First-principles data

formula & space group & system & theory & remark & result \\
\hline
Nb$_2$TaSi$_2$ & P4/mbm, No. 127 & - & HSE06 & doubtful: it includes the strain energy of another functional's geometry & formation energy -0.77 eV per atom \\
CuYS$_2$(001) surface & P2$_1$2$_1$2$_1$, No. 19 & 6.2 Å film & HSE06 & - & ionization potential 6.23 eV \\